At the DD-PBE0 on HSE06 geometries level, Y at an interstitial site (Y(i)) in diamond cubic Si (Fd-3m) (charge 0, spin 3/2, about Td symmetry, nucleus: Si with 4 Si at 2.33 to 2.50 Å and 1 Y at 2.84 Å, 2.84 Å from the atom with the most spin, mean of 6 alike) (remark: the ground state is unsure; probably depends on the cell's size) shows a spin density integrated over the atom's Voronoi cell of 0.125 electrons.